[PBEsol on r²SCAN+rVV10 geometries] freestanding (001)-oriented Hf₀.₅Zr₀.₅O₂ thin film 12 cation layers thick, cut from the ferroelectric orthorhombic Pca2_1 phase, polar axis [001], Hf planes alternating with Zr planes, 1×2 cell, 1 × (O²⁻ adsorbed on the + face, O²⁻ removed from the − face) per 53 Å² cell (remark: not checked against measurements): surface energy per unit area (mean of both faces) = 1.8 J/m2, relative energy with the bulk monoclinic (P21/c) phase set to zero = 308.1 meV per cation, bulk energy difference ΔE, parent phase minus monoclinic (P21/c) phase = 55.8 meV per cation, difference in vacuum energy level, positively poled face minus negatively poled face = -0.24 eV
[r²SCAN on r²SCAN+rVV10 geometries] unsupported 6-cation-layer HfO₂ (100) slab cleaved from the monoclinic P21/c phase, HCl coverage of 1 per 27 Å² on each side (remark: not checked against measurements): surface energy per unit area (mean of both faces, relative to the crystal and free HCl at 0 K) = 0.8 J/m2, E − E_ref (ref.: bulk monoclinic P21/c with isolated HCl at 0 K) = 219.9 meV per cation, ΔE per adsorbed HCl with respect to the clean film (negative when adsorption is favored) = -2.016 eV
[r²SCAN on r²SCAN+rVV10 geometries] freestanding (010)-oriented ZrO₂ thin film 6 cation layers thick, cut from the ferroelectric orthorhombic Pca2_1 phase, pristine surfaces, 2×1 in-plane supercell, bulk polarization along c (remark: not checked against measurements): surface energy per unit area (mean of both faces) = 1.7 J/m2, relative energy with the bulk monoclinic (P21/c) phase set to zero = 524.7 meV per cation, bulk energy difference ΔE, parent phase minus monoclinic (P21/c) phase = 50.0 meV per cation, magnitude of the vacuum-level step across the film = 0.00 eV